DFT results

| Formula | Symmetry | Case | Method | Remark | Result |
|---|---|---|---|---|---|
| PtCo₂Te₆ | P3̄1m | (112̄0)-oriented surface, 13.4 Å film | GGA-PBEsol | - | specific surface energy 0.79 J/m^2 |
| ScAgCuIn | F-43m | - | r2SCAN+D3(BJ) | - | density of electronic states g(E) within roughly 0.2 eV on either side of the Fermi level 0.353 states/eV per atom; average band velocity magnitude at EF 6.300 10⁵ m/s |
| CaZn3F8 | Cm | neutral F vacancy (site 2 of 8), 36-atom cell | r2SCAN+D3(BJ)-ATM | - | net spin magnetisation per cell 1 Bohr magnetons; maximum local spin moment 0.098 Bohr magnetons |
| SnCoIrSc | F4̄3m | (110)-oriented surface, 4.4 Å film | HSE06 hybrid DFT | - | magnetic moment 0.25 μB per atom |
| Al₆Zn₆YGd₂ | Fmmm | - | HSE06 hybrid DFT | - | E_f -0.43 eV per atom |
| SnPt₅Sb | P4/mmm | Si at the Sb position, 1 in 4 | WC | - | density of electronic states g(E) within roughly 0.4 eV on either side of the Fermi level 0.348 states/eV per atom |
| ZnTe | F4̄3m | Zr at the Zn position, 1 in 16 | GGA-PBEsol | doubtful: the moment doesn't fit the electron count, so bands are partly filled on this k-mesh | net spin magnetisation per cell 1.75 Bohr magnetons; maximum local spin moment 0.948 Bohr magnetons |
| Ta₂YLaO₈ | C2 | Zr at the Ta position (site 1 of 2), 1 in 4 | SCAN | - | net spin magnetisation per cell 1 Bohr magnetons; maximum local spin moment 0.201 Bohr magnetons |
| ScF₃ | Pm3̄m | - | DFT-LDA | - | Voigt–Reuss–Hill shear modulus 41.77 GPa; modulus of elasticity (Hill average) 111.4 GPa; stiffness matrix element C11 299.0 GPa; stiffness matrix element C12 17.33 GPa; stiffness matrix element C44 12.52 GPa; VRH Poisson's ratio 0.333 |
| Pd3In2Sb | Cmcm | (110) surface, 12.2 Å film | optB86b-vdW | - | work function 4.59 eV |
| ScZr4N4 | I4/m | P substituting for N, 1 in 16 | r2SCAN meta-GGA | - | unit-cell parameter a 7.332 Å; c 4.620 Å; ⟨dNN⟩ (dopant site, 6-fold coordination) 2.444 Å; relative change in volume per atom 2.935 % |
| Al₂FeSc | P4/mmm | - | r2SCAN+rVV10 | - | volume 15.8 Å^3/atom |
| IrMn₅ | P6̄2m | (101̄0)-oriented surface, 3.8 Å film | DFT-LDA | doubtful | magnetic moment 1.00 μB per atom |
| Nb₃Ta₂HfN₆ | P6̄m2 | neutral C interstitial, 48-atom cell, from the pure elements | r2SCAN+SOC | doubtful: it includes the strain energy of another functional's geometry | ΔEf 5.10 eV |
| Ga₅NP₃As | R3m | (112̄0)-oriented surface, 7.5 Å film | HSE06 hybrid DFT | - | IP 5.73 eV |
| MoV₂Se₆ | P1̄ | W at the Mo position, 1 in 4 | r2SCAN+D3(BJ) | - | unit-cell parameter a 3.313 Å; b 7.418 Å; c 8.120 Å; ⟨dNN⟩ (dopant site, 6-fold coordination) 2.549 Å; relative change in volume per atom 0.126 % |
| Al₂PAs | I4̄2d | (110)-oriented surface, 3.9 Å film | HISS | - | calculated VBM–CBM gap 3.18 eV |
| MgZrN2 | I41/amd | (110) surface, 7.9 Å film | r2SCAN meta-GGA | - | specific surface energy 2.83 J/m^2 |
| TiZrHf₂N₂ | Amm2 | (010)-oriented surface, 15.0 Å film | r2SCAN meta-GGA | - | avg. NN distance rNN 2.160 Å; separation of the film's two opposite outermost atomic planes 14.06 Å; shortest nearest-neighbor distance 2.078 Å |
| Zr₃HfSe₆Te₂ | Cm | Br at the Se position (site 4 of 6), 1 in 24 | rVV10 | - | substitution energy -0.33 eV |
| orthorhombic CuSrO₂ | - | Zr at the Cu position, 1 in 8 | r2SCAN+D3(BJ) | doubtful: it includes the strain energy of another functional's geometry | substitution energy -4.90 eV |
| Ag₂Cs₃Cl₃Br₂ | I4/mmm | - | GGA-PBEsol | - | volume 35.3 Å^3/atom |
| Mn₃CrTe₈ | R3̄m | - | HSE06 hybrid DFT | - | density of electronic states g(E) within roughly 0.4 eV on either side of the Fermi level 0.322 states/eV per atom; spin polarization ratio near the Fermi energy 48.45 %; maximum local spin moment 4.008 Bohr magnetons |
| corundum-type Ti₂O₃ | R3̄c | F at the O position, 4.17% F | GFN1-xTB (tight binding) | - | density of electronic states g(E) within roughly 0.4 eV on either side of the Fermi level 1.700 states/eV per atom |
| Mo₃Ta₄ | R3̄m | (0001)-oriented surface, 13.1 Å film | r2SCAN meta-GGA | - | density of electronic states g(E) within roughly 0.2 eV on either side of the Fermi level 0.847 states/eV per atom |
| Sr2P | Fd-3m | (001) surface, 9.3 Å film | r2SCAN+D3(BJ) | - | density of electronic states g(E) within roughly 0.2 eV on either side of the Fermi level 0.559 states/eV per atom |
| Ga₃AlAg₄Te₈ | P1 | - | HSE06 hybrid DFT | - | D_calc 5.752 g/cm3; avg. NN distance rNN 2.676 Å; unit-cell parameter a 7.568 Å; b 8.421 Å; c 8.394 Å; avg. distance from Ga to its 4 NNs 2.645 Å |
| ZrHf₃S₇Te | Pm | neutral Zr-on-Hf antisite defect (next to 4 S), 24-atom cell, from the pure elements | rVV10 | - | ΔEf -0.09 eV |
| Ni₃La₄Sb₈ | Fmm2 | neutral vacant Sb site (site 2 of 3), 30-atom cell, from the pure elements | MACE-MPA-0 (machine-learned potential) | - | ΔEf 1.33 eV |
| In₂K₃Br₅ | I4/mmm | (110)-oriented surface, 9.8 Å film | GGA-PBEsol | - | specific surface energy 0.10 J/m^2 |
| RuRhAl2 | Fm-3m | - | r2SCAN meta-GGA | - | calculated VBM–CBM gap 0.00 eV |
| Sc3Te4 | Cmmm | neutral Te-on-Sc antisite (site 2 of 2), 28-atom cell, Sc-rich | r2SCAN+SOC | doubtful: it includes the strain energy of another functional's geometry | ΔEf 5.92 eV |